DFT results

Cd2Hg2ZnS5 (space group R3m), -1.5% biaxial strain in the (0001) plane
functional: HSE06
remark: without LO-TO splitting
ω_max(Γ): 328 cm⁻¹

Ag2ZnPbSe4 (space group I-4)
functional: PET-OMAD-S (machine-learned potential)
remark: without LO-TO splitting
ω_max(Γ): 200 cm⁻¹